Calculated properties

RPBE ΔSCF on r2SCAN+rVV10 geometries run on half-monolayer (2×1) phase of O in triply coordinated sites on Mo(110), surface Mo atom (bonded to O and 10 Mo, and to O of the adsorbate; 1.1 Å below the adsorbate-free surface's top heavy atom; one of 4 alike) beside reacted H2O2 (split into 2 × OH (on Mo)), surface coverage 0.89 nm⁻² (remark: other products may be lower) finished: BE(Mo 3d5/2) relative to the Fermi edge with single-line experimental calibration = 228.08 eV, Mo 3d5/2 core-level shift with respect to the substrate line = 0.19 eV